Computed values

Crystal, Case, Method, Remark, "Electron affinity (EA) based on the bulk conduction band edge, averaged over the top and bottom surfaces [eV]"
free-standing wurtzite (P6_3mc) ZnO(10-10) slab with 6 cation layers, "2×1 cell, with 2 × (O replaced by 2 F) on each face per 34 Å² cell", r²SCAN+rVV10, not checked against measurements; the k-mesh can miss a band edge, 6.77